Calculated properties

K2AcLaS4 [P2/m, monoclinic] | HSE | computed widest DOS gap near the Fermi level EF 3.612 eV | computed energy separation between the highest filled and lowest empty states 3.612 eV
Rb2SrSn2Se4 [C2/m, monoclinic], (010) surface plane, slab thickness = 4.2 Å | r²SCAN | VBM depth below vacuum 4.58 eV